First-principles data

InP:Se (F-43m, N_Se = 3.1×10²⁰ cm⁻³, 1.56% of P sites), ordered neutral dopants, r2SCAN+rVV10 lattice parameters of the pristine host, spin-orbit coupling neglected by DFT (r2SCAN) (remark: not checked against measurements) => dopant scattering potential for electrons (rms matrix element times cell volume, between states 0.93 Å⁻¹ apart and 0.88 eV from the band edge) 84 eV Å³
Te-substituted Si₃Ge (P-4m2, 12.5% of the Ge sublattice, dopant concentration 1.5×10²¹ cm⁻³), ordered alloy supercell, periodic charge-neutral doping, pristine r2SCAN lattice constants, SOC not included by LAK on r2SCAN geometries (remark: not checked against measurements) => dopant scattering potential for electrons (rms matrix element times cell volume, between states 1.14 Å⁻¹ apart and 0.20 eV from the band edge) 160 eV Å³
Tl-substituted InAs (F-43m, In-site dopant fraction 6.25%, dopant concentration 1.1×10²¹ cm⁻³), ordered neutral dopants, r2SCAN+rVV10 lattice parameters of the pristine host, spin-orbit coupling neglected by DFT (r2SCAN) (remark: not checked against measurements) => dopant scattering potential for electrons (rms matrix element times cell volume, between states 1.03 Å⁻¹ apart and 1.19 eV from the band edge) 61 eV Å³
InGaZnO4 (R3m) with Hf on 25% of the Zn sites (3.1×10²¹ cm⁻³), crystal with Ga and Zn in separate layers, periodic array of neutral dopants, at the undoped r2SCAN lattice, no spin-orbit coupling by TASK on r2SCAN geometries (remark: not checked against measurements) => dopant scattering potential for electrons (rms matrix element times cell volume, between states 1.12 Å⁻¹ apart and 2.69 eV from the band edge) 26 eV Å³
Ge-doped 4H-SiC (P6₃mc, 3.0×10²¹ cm⁻³, 6.25% of Si sites substituted), ordered neutral h-site dopants, 4 C neighbors, undoped-host lattice (r2SCAN), site sym. 3m, w/o SOC by LAK on r2SCAN geometries (remark: not checked against measurements; another form is close in energy, and other methods may prefer it) => dopant scattering potential for electrons (rms matrix element times cell volume, between states 1.18 Å⁻¹ apart and 0.00 eV from the band edge) 11 eV Å³
ZnO (space group P63mc) doped with 2.6×10²¹ cm⁻³ Hf (6.25% of the Zn sublattice), periodically doped with neutral impurities, r2SCAN cell parameters from before doping, excluding SOC by HSE06 on r2SCAN geometries (remark: not checked against measurements) => dopant scattering potential for electrons (rms matrix element times cell volume, between states 0.60 Å⁻¹ apart and 1.05 eV from the band edge) 44 eV Å³
Ce-doped SnO₂ (P42/mnm, 6.25% of Sn sites substituted, 1.7×10²¹ cm⁻³), periodically doped with neutral impurities, r2SCAN cell parameters from before doping, excluding SOC by DFT (r2SCAN) (remark: not checked against measurements) => dopant scattering potential for electrons (rms matrix element times cell volume, between states 0.82 Å⁻¹ apart and 1.90 eV from the band edge) 17 eV Å³
zinc-blende SiC (3C, F-43m) with 3.7% P substitution on the Si sublattice (1.8×10²¹ dopants/cm³), periodically doped with neutral impurities, r2SCAN cell parameters from before doping, excluding SOC by HSE06 on r2SCAN geometries (remark: not checked against measurements) => dopant scattering potential for electrons (rms matrix element times cell volume, between states 0.96 Å⁻¹ apart and 0.89 eV from the band edge) 22 eV Å³
GaN (P63mc) with Te on 2.08% of the N sites (9.2×10²⁰ cm⁻³), periodic array of neutral dopants, at the undoped r2SCAN lattice, no spin-orbit coupling by DFT (r2SCAN) (remark: not checked against measurements) => dopant scattering potential for electrons (rms matrix element times cell volume, between states 0.61 Å⁻¹ apart and 1.21 eV from the band edge) 91 eV Å³
Hf-doped SnO₂ (P42/mnm, 6.25% of Sn sites substituted, 1.7×10²¹ cm⁻³), periodically doped with neutral impurities, r2SCAN cell parameters from before doping, excluding SOC by DFT (r2SCAN) (remark: not checked against measurements) => dopant scattering potential for electrons (rms matrix element times cell volume, between states 0.82 Å⁻¹ apart and 1.90 eV from the band edge) 46 eV Å³
Ta-substituted In₂O₃ (Ia-3, 3.12% of In atoms replaced, dopant density 9.5×10²⁰ cm⁻³), periodic supercell, dopant charge state q = 0, site next to 6 O, undoped r2SCAN cell parameters, site point group 2, SOC not included by HSE06 on r2SCAN geometries (remark: not checked against measurements; another form is close in energy, and other methods may prefer it) => dopant scattering potential for electrons (rms matrix element times cell volume, between states 0.62 Å⁻¹ apart and 1.21 eV from the band edge) 29 eV Å³
ZnO (P63mc) with La on 6.25% of the Zn sites (2.6×10²¹ cm⁻³), periodic array of neutral dopants, at the undoped r2SCAN lattice, no spin-orbit coupling by HSE06 on r2SCAN geometries (remark: not checked against measurements) => dopant scattering potential for electrons (rms matrix element times cell volume, between states 0.60 Å⁻¹ apart and 1.05 eV from the band edge) 75 eV Å³
GaN (P63mc) with S on 2.78% of the N sites (1.2×10²¹ cm⁻³), periodic array of neutral dopants, at the undoped r2SCAN lattice, no spin-orbit coupling by TASK on r2SCAN geometries (remark: not checked against measurements) => dopant scattering potential for electrons (rms matrix element times cell volume, between states 0.61 Å⁻¹ apart and 1.21 eV from the band edge) 47 eV Å³
zinc-blende SiC (3C, F-43m) with 3.7% Bi substitution on the Si sublattice (1.8×10²¹ dopants/cm³), periodically doped with neutral impurities, r2SCAN cell parameters from before doping, excluding SOC by DFT (r2SCAN) (remark: not checked against measurements) => dopant scattering potential for electrons (rms matrix element times cell volume, between states 0.96 Å⁻¹ apart and 0.89 eV from the band edge) 2 eV Å³
Al-substituted In₂O₃ (Ia-3, 3.12% of In atoms replaced, dopant density 9.5×10²⁰ cm⁻³), periodic supercell, dopant charge state q = 0, site next to 6 O, undoped r2SCAN cell parameters, site point group -3, SOC not included by TASK on r2SCAN geometries (remark: not checked against measurements; another form is close in energy, and other methods may prefer it) => dopant scattering potential for electrons (rms matrix element times cell volume, between states 0.62 Å⁻¹ apart and 1.21 eV from the band edge) 29 eV Å³
Si (Fd-3m) with Sn on 0.463% of the Si sites (2.3×10²⁰ cm⁻³), periodic array of neutral dopants, at the undoped r2SCAN lattice, no spin-orbit coupling by LAK on r2SCAN geometries (remark: not checked against measurements) => dopant scattering potential for electrons (rms matrix element times cell volume, between states 0.39 Å⁻¹ apart and 0.00 eV from the band edge) 7 eV Å³
Sb-doped SnO₂ (P42/mnm, 3.12% of Sn sites substituted, 8.6×10²⁰ cm⁻³), periodically doped with neutral impurities, r2SCAN cell parameters from before doping, excluding SOC by TASK on r2SCAN geometries (remark: not checked against measurements) => dopant scattering potential for electrons (rms matrix element times cell volume, between states 0.66 Å⁻¹ apart and 1.28 eV from the band edge) 140 eV Å³
β-Ga₂O₃ (C2/m) with substitutional Nb_Ga at a concentration of 1.6×10²¹ cm⁻³ (4.17% of Ga sites), dopants: neutral and periodic, site neighbors: 6 O, lattice: undoped r2SCAN, site symmetry: m, SOC: off by TASK on r2SCAN geometries (remark: not checked against measurements; dopant states pin the Fermi level, so the carrier count is an estimate) => dopant scattering potential for electrons (rms matrix element times cell volume, between states 0.67 Å⁻¹ apart and 1.21 eV from the band edge) 62 eV Å³
ZnO (space group P63mc) doped with 2.6×10²¹ cm⁻³ I (6.25% of the O sublattice), periodically doped with neutral impurities, r2SCAN cell parameters from before doping, excluding SOC by TASK on r2SCAN geometries (remark: not checked against measurements) => dopant scattering potential for electrons (rms matrix element times cell volume, between states 0.60 Å⁻¹ apart and 1.05 eV from the band edge) 140 eV Å³
SnO2 (P42/mnm) with Br on 2.08% of the O sites (1.1×10²¹ cm⁻³), periodic array of neutral dopants, at the undoped r2SCAN lattice, site symmetry m, no spin-orbit coupling by LAK on r2SCAN geometries (remark: not checked against measurements; another form is close in energy, and other methods may prefer it) => dopant scattering potential for electrons (rms matrix element times cell volume, between states 0.65 Å⁻¹ apart and 1.50 eV from the band edge) 62 eV Å³
SiGe:Bi (F-43m, N_Bi = 2.2×10²⁰ cm⁻³, 0.926% of Si sites), ordered alloy supercell, periodic charge-neutral doping, pristine r2SCAN lattice constants, SOC not included by DFT (r2SCAN) (remark: not checked against measurements) => dopant scattering potential for electrons (rms matrix element times cell volume, between states 0.38 Å⁻¹ apart and 0.00 eV from the band edge) 57 eV Å³
Al-doped InGaZnO₄ (R3m, 25% of Ga sites substituted, 3.1×10²¹ cm⁻³), periodically doped crystal, Ga and Zn segregated by layer, neutral dopants, cell held at the pristine r2SCAN size and shape, no spin-orbit interaction by LAK on r2SCAN geometries (remark: not checked against measurements) => dopant scattering potential for electrons (rms matrix element times cell volume, between states 1.12 Å⁻¹ apart and 2.69 eV from the band edge) 23 eV Å³
Si:As (Fd-3m, [As] = 7.7×10²⁰ cm⁻³, 1.56% of Si sites), periodically doped with neutral impurities, r2SCAN cell parameters from before doping, excluding SOC by DFT (r2SCAN) (remark: not checked against measurements) => dopant scattering potential for electrons (rms matrix element times cell volume, between states 0.58 Å⁻¹ apart and 0.04 eV from the band edge) 24 eV Å³
InGaZnO4 (R3m) with Ta on 6.25% of the In sites (7.7×10²⁰ cm⁻³), crystal with Ga and Zn in separate layers, periodic array of neutral dopants, at the undoped r2SCAN lattice, no spin-orbit coupling by LAK on r2SCAN geometries (remark: not checked against measurements) => dopant scattering potential for electrons (rms matrix element times cell volume, between states 0.60 Å⁻¹ apart and 1.09 eV from the band edge) 25 eV Å³